Computed values

Calculations on LiAgO (I4/mmm, tetragonal) with r²SCAN+rVV10 yield a ρ_calc of 5.58 g/cm³, a ΔE vs. competing phases of 9 meV atom⁻¹ and a crystal binding energy relative to isolated atoms of 3.67 eV atom⁻¹.

Calculations on Al4SnC4 (P63mc) with r²SCAN+rVV10 yield a ρ_calc of 4.08 g/cm³, a ΔE vs. competing phases of 205 meV atom⁻¹ and a crystal binding energy relative to isolated atoms of 5.45 eV atom⁻¹.

Calculations on CdZn4TeSe4 (Imm2, orthorhombic) with r²SCAN yield a ρ_calc of 5.45 g/cm³, a ΔE vs. competing phases of 37 meV atom⁻¹ and a crystal binding energy relative to isolated atoms of 2.69 eV atom⁻¹.

Calculations on ordered Mg0.8Cd0.2Te (P3m1, trigonal) with r²SCAN+rVV10 yield a ρ_calc of 4.18 g/cm³, a ΔE vs. competing phases of 2 meV atom⁻¹ and a crystal binding energy relative to isolated atoms of 3.02 eV atom⁻¹.

With r²SCAN, we obtain for Bi4Al7CrO18 (P2, monoclinic) a ρ_calc of 6.25 g/cm³, a ΔE vs. competing phases of 0 meV atom⁻¹ and a crystal binding energy relative to isolated atoms of 5.54 eV atom⁻¹.

Calculations on anti-Th3P4-type La4Sb3 with r²SCAN+rVV10 yield a ρ_calc of 6.75 g/cm³, a ΔE vs. competing phases of -2 meV atom⁻¹, a crystal binding energy relative to isolated atoms of 4.95 eV atom⁻¹ and an electronic DOS g(E_F) of 1.14 per eV per atom.

With r²SCAN+U, we obtain for MgCo2Mn2O8 (Imm2, orthorhombic) a ρ_calc of 4.77 g/cm³ and a ΔE vs. competing phases of 31 meV atom⁻¹.

With r²SCAN, we obtain for PrCu4Al8 (I4/mmm, tetragonal) a ρ_calc of 5.09 g/cm³, a ΔE vs. competing phases of 1 meV atom⁻¹ and an electronic DOS g(E_F) of 0.24 per eV per atom.

With r²SCAN, we obtain for La2IrCu3 (Fmmm, orthorhombic) a ρ_calc of 8.77 g/cm³, a ΔE vs. competing phases of 35 meV atom⁻¹, a crystal binding energy relative to isolated atoms of 4.79 eV atom⁻¹ and an electronic DOS g(E_F) of 0.57 per eV per atom.

Calculations on CsDyZnSe3 (Cmcm, orthorhombic) with r²SCAN yield a ρ_calc of 5.43 g/cm³ and a ΔE vs. competing phases of -32 meV atom⁻¹. In the lab, it shows a density of 5.59 g/cm³ (orthorhombic, 153 K, X-ray density from lattice parameters).

With r²SCAN, we obtain for RuTaO4 (C2/m) (no spin) a ρ_calc of 8.58 g/cm³, a crystal binding energy relative to isolated atoms of 6.39 eV atom⁻¹ and an electronic DOS g(E_F) of 0.532 per eV per atom.

With r²SCAN+rVV10, we obtain for CaTh2As3 (Immm) a ρ_calc of 7.50 g/cm³, a crystal binding energy relative to isolated atoms of 5.62 eV atom⁻¹ and an electronic DOS g(E_F) of 0.345 per eV per atom.